Calculated properties

* SnBiSbTe4, two-dimensional structure: r2SCAN (remark: doubtful) electron affinity 4.3 eV
* Sb4S3Se3, sheet: HSE06@PBE (remark: doubtful) electron affinity 4.4 eV
* GeBi2Te4, sheet, -1% uniaxial strain in its plane, at right angles to a shortest lattice vector: PBE (remark: doubtful) electron affinity 4.3 eV
* WMoS4, sheet, +1.5% uniaxial strain in its plane, at right angles to a shortest lattice vector, other dimensions held: HSE06 electron affinity 4.2 eV
* W2SSe3, sheet, +3% uniaxial strain in its plane, at right angles to a shortest lattice vector, other dimensions held: SCAN (remark: doubtful) electron affinity 3.9 eV
* SiS2, sheet, on the lattice of GeS2: HSEsol electron affinity 3.9 eV
* PbSnI4, two-dimensional structure: PBEsol electron affinity 4.1 eV
* BiSb3Se2Te4, two-dimensional structure: PBE electron affinity 4.4 eV
* InSbSeTe2, two-dimensional structure, +6% biaxial strain in its plane: HSE06@PBE (remark: doubtful) electron affinity 5.1 eV
* Sn3S4Se2, two-dimensional structure: PBE (remark: doubtful) electron affinity 5.2 eV
* WSe2, two-dimensional structure: LAK electron affinity 3.3 eV
* WTe2, two-dimensional structure: SCAN electron affinity 3.6 eV
* LiAlCl4, two-dimensional structure: PBEsol electron affinity 3.1 eV
* HfSTe, two-dimensional structure, +2.4% biaxial strain in its plane: r2SCAN (remark: doubtful) electron affinity 4.6 eV
* WSSe, two-dimensional structure: HSE06@PBE (remark: doubtful) electron affinity 3.7 eV
* NbWReS6, two-dimensional structure, +2.4% biaxial strain in its plane: r2SCAN electron affinity 4.9 eV
* GeSb2SeTe3, two-dimensional structure, +3.6% uniaxial strain in its plane, at right angles to a shortest lattice vector: PBE0@PBE (remark: doubtful) electron affinity 5.0 eV
* Bi2S3, two-dimensional structure: HSE06@PBE electron affinity 5.2 eV
* CoBr2, two-dimensional structure: HSE06 electron affinity 3.8 eV
* CrPS4, two-dimensional structure, +1% biaxial strain in its plane: rVV10 electron affinity 5.1 eV
* VSe2, sheet, +1% biaxial strain in its plane: rSCAN electron affinity 5.4 eV
* Ge2In2S5, two-dimensional structure: WC electron affinity 5.3 eV
* Sb2OS2, two-dimensional structure: LDA electron affinity 3.7 eV
* CrI3, two-dimensional structure: PW91 electron affinity 4.6 eV